Simulation summary

the reaction N2H4* → 2 NH2* on Ru(0001) precovered with 1.3 cod per nm², 1.59 nm² cell, cod: 1,5-cyclooctadiene
functional: rev-vdW-DF2
N···N distance in the TS, breaking bond: 1.87 angstrom
ν_imag of the transition state (magnitude, slab frozen): 407 cm^-1
net QTAIM charge on the adsorbate in the transition state: -0.15 e
ZPE correction to the forward barrier: -0.10 eV